The point defect Mn(Pt) in cubic PtZn3 (Pm-3m, #221) (sublattice concentration 1/8) was studied in PBEsol+DMFT, where its maximum PM-phase persistent d-shell moment equals 2.914 μB and its largest instantaneous d-shell magnetic moment equals 3.134 μB.
Within PBEsol+DMFT, the point defect Mg(Ni) in gamma-nickel (sublattice concentration 1/27) is found to have a maximum PM-phase persistent d-shell moment of 0.308 μB and a largest instantaneous d-shell magnetic moment of 1.041 μB.
Within PBEsol+DMFT, Ru2Co (P-6m2) is found to have a maximum PM-phase persistent d-shell moment of 0.587 μB, a largest instantaneous d-shell magnetic moment of 1.631 μB and a quasiparticle mass renormalization of 1.665.
monoclinic AgFe2S3(0 1 0) (P21/c, #14) (9.2 Å thick layer) was studied in PBEsol+DMFT, where its maximum PM-phase persistent d-shell moment equals 1.857 μB, its largest instantaneous d-shell magnetic moment equals 2.435 μB and its quasiparticle mass renormalization equals 2.399.